Q: What does EAM (force field) give for Au4Pd (space group C2/m) (remark: without LO-TO splitting)?
A: The top zone-centre optical mode is 144 1/cm.

Task: estimate the PBEsol result for MoP3TaW (space group P3m1) (remark: without LO-TO splitting).
Answer: top zone-centre optical mode 439 1/cm

Task: estimate the PET-OMat-S (machine-learned potential) result for PbSi3C4 (space group P3m1) (remark: without LO-TO splitting).
Answer: top zone-centre optical mode 878 1/cm

Task: estimate the MACE-MPA-0 (machine-learned potential) result for Hg5Se4Te (space group I-4m2) (remark: without LO-TO splitting).
Answer: top zone-centre optical mode 153 1/cm

Task: estimate the PET-OMat-S (machine-learned potential) result for B4RuZn (space group Pmm2) (remark: without LO-TO splitting).
Answer: top zone-centre optical mode 771 1/cm

Q: What does PET-MAD-S 1.6 (machine-learned potential) give for In2N5Sc3 (space group Immm) (remark: without LO-TO splitting)?
A: The top zone-centre optical mode is 624 1/cm.

Q: What does PBE give for CdMnTe2 (space group P-3m1) (remark: not the ground state; without LO-TO splitting)?
A: The top zone-centre optical mode is 148 1/cm.

Q: What does PBE give for Al2NP (space group P3m1) (remark: without LO-TO splitting)?
A: The top zone-centre optical mode is 636 1/cm.

Q: What does PBE+D3(BJ) give for Cl3I3Sb2 (space group P31m) (remark: without LO-TO splitting)?
A: The top zone-centre optical mode is 211 1/cm.

Task: estimate the PBE result for Ge2NiRu (space group P21) (remark: without LO-TO splitting).
Answer: top zone-centre optical mode 280 1/cm

Q: What does PET-OMAD-S (machine-learned potential) give for NbScSi2 (space group Pmc21) (remark: without LO-TO splitting)?
A: The top zone-centre optical mode is 423 1/cm.

Q: What does PET-OMat-S (machine-learned potential) give for Fe3Co (space group Pmma) (remark: without LO-TO splitting)?
A: The top zone-centre optical mode is 307 1/cm.

Task: estimate the Stillinger-Weber (force field) result for CdSSe2Zn2 (space group Cm) (remark: without LO-TO splitting).
Answer: top zone-centre optical mode 432 1/cm

Q: What does PET-MAD-S 1.6 (machine-learned potential) give for Pt2GeSi (space group Pmma) (remark: without LO-TO splitting)?
A: The top zone-centre optical mode is 319 1/cm.

Task: estimate the PET-OMat-S (machine-learned potential) result for Ge3Si2Sn (space group Cm) (remark: without LO-TO splitting).
Answer: top zone-centre optical mode 443 1/cm

Task: estimate the SevenNet-l3i5 (machine-learned potential) result for CdMgScSr (space group P4mm) (remark: without LO-TO splitting).
Answer: top zone-centre optical mode 177 1/cm